{"formula": "Al₈C₃N₄", "sg": "R-3m", "case": "substitutional Ag on the Al site (Ag_{Al}) (next to 3 C), 1 of 24 replaced", "xc": "LDA", "density of states within about 0.4 eV of the Fermi energy [states/eV per atom]": 0.114}
{"formula": "TiZr₃N", "sg": "R-3m", "case": "substitutional Se on the N site (Se_{N}), 1 of 7 replaced", "xc": "r²SCAN", "density of states within about 0.4 eV of the Fermi energy [states/eV per atom]": 0.860}
{"formula": "YbCoIn5", "sg": "P4/mmm", "xc": "HSE", "remark": "doubtful", "density of states within about 0.4 eV of the Fermi energy [states/eV per atom]": 0.361}
{"formula": "Ag3AsSe4", "sg": "P-43m", "case": "Si substituting for As, 1 in 4", "xc": "r²SCAN", "density of states within about 0.4 eV of the Fermi energy [states/eV per atom]": 0.419}
{"formula": "CuIr₂Mg₃", "sg": "C2/m", "case": "substitutional Ag on the Ir site (Ag_{Ir}), 1 of 8 replaced", "xc": "r²SCAN", "density of states within about 0.4 eV of the Fermi energy [states/eV per atom]": 0.276}
{"formula": "Nb6VAl", "sg": "Pm-3", "xc": "HSE", "density of states within about 0.4 eV of the Fermi energy [states/eV per atom]": 0.836}
{"formula": "ZnMg₅", "sg": "R32", "case": "substitutional Hg on the Zn site (Hg_{Zn}), 1 of 8 replaced", "xc": "r²SCAN", "remark": "doubtful", "density of states within about 0.4 eV of the Fermi energy [states/eV per atom]": 0.301}
{"formula": "Ta₃Hf₂Ge₄", "sg": "P2₁/c", "case": "substitutional Sb on the Ge site (Sb_{Ge}) (next to 1 Ge, 4 Hf and 4 Ta), 1 of 16 replaced", "xc": "r²SCAN", "density of states within about 0.4 eV of the Fermi energy [states/eV per atom]": 0.373}
{"formula": "MoTa₂O₆", "sg": "C2/m", "xc": "GGA-PBEsol", "density of states within about 0.4 eV of the Fermi energy [states/eV per atom]": 0.446, "spin polarization near EF [%]": -16.42, "highest spin magnetic moment among all atomic sites [Bohr magnetons]": 1.540}
{"formula": "Ti2MoGe2Si4", "sg": "C222", "case": "Ga substituting for Ge, 1 in 8", "xc": "r²SCAN", "density of states within about 0.4 eV of the Fermi energy [states/eV per atom]": 0.306}
{"formula": "AlTa₄C₃ MAX phase", "case": "substitutional O on the C site (O_{C}) (site 2 of 2), dopant: O, 16.7%", "xc": "rev-vdW-DF2", "remark": "doubtful: the cells may differ in a second way, such as a distortion that only some of them made, so their differences needn't come from the stated change", "density of states within about 0.4 eV of the Fermi energy [states/eV per atom]": 0.358}
{"formula": "Nb₃Sr₄O₁₀", "sg": "I4/mmm", "xc": "GGA-PBEsol", "density of states within about 0.4 eV of the Fermi energy [states/eV per atom]": 0.250}
{"formula": "InPt₂ScSr", "sg": "I-4m2", "case": "substitutional Cd on the In site (Cd_{In}), 1 of 5 replaced", "xc": "HSE", "density of states within about 0.4 eV of the Fermi energy [states/eV per atom]": 0.484}
{"formula": "Pt₃MnSr₂Si₄", "sg": "C222", "case": "substitutional Cu on the Pt site (Cu_{Pt}) (4-fold site), 1 of 9 replaced", "xc": "HSE", "density of states within about 0.4 eV of the Fermi energy [states/eV per atom]": 0.341, "spin polarization near EF [%]": 5.26, "total magnetic moment per cell [Bohr magnetons]": 11.68, "highest spin magnetic moment among all atomic sites [Bohr magnetons]": 4.169}
{"formula": "In₃Pd₃Mg", "sg": "R-3m", "case": "substitutional Pb on the In site (Pb_{In}), 1 of 12 replaced", "xc": "r²SCAN", "density of states within about 0.4 eV of the Fermi energy [states/eV per atom]": 0.391}
{"formula": "Al₄In₃P₄Sb₃", "sg": "R3m", "case": "neutral Al vacancy (V_{Al}) (site 2 of 4), 42-site supercell", "xc": "HSE", "density of states within about 0.4 eV of the Fermi energy [states/eV per atom]": 0.138}
{"formula": "Al₁₀CuCoW₄", "sg": "P4/mmm", "xc": "r²SCAN", "density of states within about 0.4 eV of the Fermi energy [states/eV per atom]": 0.242, "spin polarization near EF [%]": -45.61, "highest spin magnetic moment among all atomic sites [Bohr magnetons]": 1.658}
{"formula": "GaTi₅Si₂", "sg": "I4/mcm", "case": "neutral Si vacancy (V_{Si}), 32-site supercell", "xc": "r²SCAN", "density of states within about 0.4 eV of the Fermi energy [states/eV per atom]": 1.078}
{"formula": "Hf3Fe2Ni", "sg": "P4/mmm", "case": "Pd substituting for Ni, 1 in 4", "xc": "GGA-PBEsol", "density of states within about 0.4 eV of the Fermi energy [states/eV per atom]": 0.796}
{"formula": "MoPt4", "sg": "I4/mmm", "xc": "revTPSS", "density of states within about 0.4 eV of the Fermi energy [states/eV per atom]": 1.024}
{"formula": "Pd₂La₂PAsO₂", "sg": "P4mm", "case": "neutral antisite As on the P sublattice (As_{P}), 32-site supercell", "xc": "GGA-PBEsol", "density of states within about 0.4 eV of the Fermi energy [states/eV per atom]": 0.410}
{"formula": "PdPt₃Sr₂Si₄", "sg": "P-4m2", "case": "neutral Si vacancy (V_{Si}) (site 1 of 3), 30-site supercell", "xc": "r²SCAN", "density of states within about 0.4 eV of the Fermi energy [states/eV per atom]": 0.492}
{"formula": "PtY₂Si₃", "sg": "P6/mmm", "case": "substitutional Zn on the Si site (Zn_{Si}), 1 of 12 replaced", "xc": "vdW-DF3-opt2", "density of states within about 0.4 eV of the Fermi energy [states/eV per atom]": 0.385}
{"formula": "Ni₃PtGe₂", "sg": "P4mm", "case": "substitutional Pb on the Ge site (Pb_{Ge}) (next to 5 Ni and 4 Pt), 1 of 8 replaced", "xc": "GAM", "density of states within about 0.4 eV of the Fermi energy [states/eV per atom]": 0.322}
{"formula": "Co₄RhNb", "sg": "F-43m", "case": "neutral H in an interstitial position (Hᵢ), 24-site supercell", "xc": "MS-B86bl", "density of states within about 0.4 eV of the Fermi energy [states/eV per atom]": 0.934, "spin polarization near EF [%]": -50.10, "total magnetic moment per cell [Bohr magnetons]": 24.48, "highest spin magnetic moment among all atomic sites [Bohr magnetons]": 1.650}
{"formula": "CoAg2Al2", "sg": "I4mm", "case": "In substituting for Al (12-fold site), 1 in 10", "xc": "PBEsol+SOC", "density of states within about 0.4 eV of the Fermi energy [states/eV per atom]": 0.532, "total magnetic moment per cell [Bohr magnetons]": 2.663, "highest spin magnetic moment among all atomic sites [Bohr magnetons]": 0.582, "maximum absolute site-resolved orbital moment m_orb [Bohr magnetons]": 0.026}
{"formula": "SiSn", "sg": "I-4m2", "case": "substitutional Ge on the Sn site (Ge_{Sn}) (next to 4 Sn), dopant: Ge, 10%", "xc": "r²SCAN+D3(BJ)-ATM", "density of states within about 0.4 eV of the Fermi energy [states/eV per atom]": 0.049}
{"formula": "HfTi3Mn3Ir", "sg": "Pmmm", "xc": "r²SCAN", "remark": "doubtful", "density of states within about 0.4 eV of the Fermi energy [states/eV per atom]": 0.675, "spin polarization near EF [%]": -69.04, "arithmetic mean of the Voigt and Reuss shear moduli [GPa]": 77.47, "polycrystalline Young's modulus (Hill) [GPa]": 199.2, "highest spin magnetic moment among all atomic sites [Bohr magnetons]": 1.447, "enthalpy of mixing ΔH_mix from the Pmmm end members Hf₄Mn₃Ir and Ti₄Mn₃Ir [meV atom⁻¹]": 24.88}
{"formula": "BaCa3Co2Na2N2", "sg": "Fmmm", "xc": "GGA-PBEsol", "density of states within about 0.4 eV of the Fermi energy [states/eV per atom]": 0.544, "arithmetic mean of the Voigt and Reuss shear moduli [GPa]": 29.93, "polycrystalline Young's modulus (Hill) [GPa]": 76.00, "frequency of the highest optical mode at Γ in the computed cell [cm⁻¹]": 759.7, "enthalpy of mixing ΔH_mix from the P4/mmm end members Ba₂CoNaN and Ca₂CoNaN [meV atom⁻¹]": 32.53, "VRH Poisson's ratio": 0.270}
{"formula": "In₄PdCa", "sg": "Cmcm", "xc": "HSE", "density of states within about 0.4 eV of the Fermi energy [states/eV per atom]": 0.308}
{"formula": "Hf₃Si₂", "sg": "P4/mbm", "case": "substitutional Pd on the Si site (Pd_{Si}), dopant: Pd, 12.5%", "xc": "BEEF-vdW", "density of states within about 0.4 eV of the Fermi energy [states/eV per atom]": 0.754}
{"formula": "In₆Cu₇", "sg": "R-3m", "xc": "HSE", "density of states within about 0.4 eV of the Fermi energy [states/eV per atom]": 0.250}